| Crystal | Case | Method | Remark | Result |
|---|---|---|---|---|
| α-quartz SiO2(10-10) with 7.6 × 10¹⁴ vicinal silanols cm⁻² | etch step (*O)Si(OH)3 + H2O(g) + H2O(g) → *OH + H2O(g) + Si(OH)4(g) (H2O breaking the last Si-O back bond, with a second H2O as the proton's relay; once the site has reacted with 2 H2O), computational cell spanning 1.31 nm² in the surface plane | HSE06-D3(BJ)//r2SCAN+rVV10 with a CCSD(T) cluster correction | not checked against measurements | co-adsorption energy of both molecules before reaction (negative if bound) -1.25 eV |
| aqueous cleavage of the B-O bond of B(OH)2-OPO(OH)2 (a cluster model of borophosphosilicate glass) by H3PO4 | associative attack at 1 molar etchant, with 3 more water molecules included explicitly | B3LYP-D4/C-PCM | this method missed its lab check; a lower path may exist | Gibbs energy rise at 25 °C (between the two points that set ωB97M-V's barrier) 25.8 kJ/mol |
| Cu diffusion along the coincidence interface of Rh(111) with Ti-terminated TiN(111) | matched at 16:13 surface cells, rotated by 13.9°, TiN strained by -0.4% and -0.4% | r2SCAN | this method missed its lab check; an idealized interface | energy of the substitutional Cu above the most stable state of Cu there 0.00 eV |
| In-Ga-O in the amorphous phase (In:Ga at. ratio 1:2) | Ga atom (bonded to 5 O at 1.86 to 2.06 Å), quenched structure 6, no defects | LAK on r2SCAN geometries | such values missed their lab check; a learned potential made the glass | quadrupole coupling C_Q of ⁷¹Ga -7.2 MHz |
| missing zinc atom near the interface of amorphous HfO2 grown on amorphous InGaZn4O7 | 2.2 Å from interface 1 on the amorphous InGaZn4O7 side | TASK | one site in one model; one charge is only metastable; the glass itself may hold the carrier; the defect moves or rebonds away from this site; includes a wider rearrangement of the stack; the same calculation in HSE06 missed its lab check | transition level above valence band of amorphous InGaZn4O7 (+2/+1) -0.23 eV |
| Si0.5Ge0.5(100), with OH on each dimer's Si and H on its Ge, on alternate sides of the row | band of the skeletal bend at Si bonded to three C and O (mixed with the motion of the slab's own bonds; one mode per cell) at the reacting site after the step O-H* + SiMe3(NMe2) → O-SiMe3* + HNMe2, 1.2 nm² cell | rev-vdW-DF2 | not checked against measurements; one random arrangement of the alloy; the product may have lower forms | infrared intensity (per cell, field normal to the surface) 3.2 km/mol |
| heavily Cd-doped 4H-SiC (P6_3mc) with 2.78% substitution on the C sublattice (1.3×10²¹ cm⁻³) | neutral dopant in a periodic supercell, hexagonal site with 4 Si neighbors, undoped r2SCAN lattice parameters, 3m site symmetry, without SOC | LAK on r2SCAN geometries | not checked against measurements; another form is close in energy, and other methods may prefer it | calculated change in the band gap on doping (between the host-like band edges) 0.208 eV |
| bare (001) surface of monoclinic HfO2 | surface Hf atom (bonded to 6 O; 0.8 Å below the adsorbate-free surface's top heavy atom) beside intact adsorbed CHF3, coverage 0.95 × 10¹⁴ cm⁻² | r2SCAN ΔSCF on r2SCAN+rVV10 geometries | its lab check passed, but had no case like this; the surface is metastable, as it has a lower form; a bond of the surface opens; less sure for a transition metal in a compound | core-level Hf 4f7/2 binding-energy shift (relative to the substrate's own line) -0.21 eV; initial-state part of the Hf 4f7/2 shift (relative to the substrate's own line) -0.39 eV; final-state (screening) part of the Hf 4f7/2 shift (relative to the substrate's own line) 0.18 eV |
| a-In–Ga–Zn–O with cation ratio In:Ga:Zn = 5:1:3 | Zn atom (neighbours O at 1.98, 2.00, 2.06 and 2.35 Å; H at 1.68 Å; nearest metal Zn at 2.65 Å; 1.68 Å from the defect) at interstitial H (charge -1; as H on metal; nearest metals Zn at 1.7 Å, In at 1.9 Å, Zn at 2.6 Å, In at 3.2 Å and In at 3.3 Å) | HSE06 on r2SCAN geometries | such values missed their lab check; a learned potential made the glass; usually not the lowest form at this charge; includes a lasting rearrangement of the glass | quadrupole coupling C_Q of ⁶⁷Zn 17.6 MHz; field-gradient asymmetry η 0.71 |
| Ge atom at the [1-100]-axis symmetric tilt grain boundary on the (11-21) plane of hcp Ru | 1 solute atom per 0.84 nm² | r2SCAN | not checked against measurements; the host has moments that may be an artifact | free-surface segregation energy from a substitutional site in bulk Ru (negative if bound) (solute left where the cleavage finds it) -2.53 eV |
| R3m InGaZnO4 with La substituted for 6.25% of the In atoms (7.7×10²⁰ cm⁻³) | crystal with separate Ga and Zn layers, neutral dopants in a periodic supercell, undoped r2SCAN lattice parameters, without SOC | LAK on r2SCAN geometries | not checked against measurements | band velocity relative to the undoped band's (corrected for the array's band folding, conduction band, at the level that one electron per dopant would reach) 1.01; spectral weight kept by the unfolded band (conduction band, at the level that one electron per dopant would reach) 96 %; share of the band on La (conduction band, at the level that one electron per dopant would reach) 0.2 %; share of the band on the replaced atom before doping (conduction band, at the level that one electron per dopant would reach) 1.8 % |
| Ga-Zn-O in the amorphous phase (Ga:Zn at. ratio 1:5) | Zn atom (with a share of the trapped electrons; neighbours O at 2.05, 2.08, 2.18 and 2.42 Å; nearest metal Zn at 2.65 Å; 1.62 Å from the defect) at an O vacancy with one H 2.4 Å away (charge -1; as H on metal; the missing O was bonded to 4 Zn; the metals nearest to the vacant site are Zn at 1.6 Å, Zn at 1.6 Å, Zn at 1.8 Å, Zn at 2.3 Å and Zn at 3.2 Å) | r2SCAN | not checked against measurements; a learned potential made the glass; the structure isn't a minimum in HSE06; it may ionize in a larger cell; metals trap two of the electrons, and in HSE06 such forms are almost never as stable as charge +1; without the cell's charged background, about 0.2 eV higher per unit of positive charge; with the core hole its sign may differ | initial-state Zn 1s binding-energy shift (relative to its element's mean in the defect-free film) 0.56 eV; initial-state Zn 1s binding-energy shift (relative to the same atom without the defect) 0.75 eV |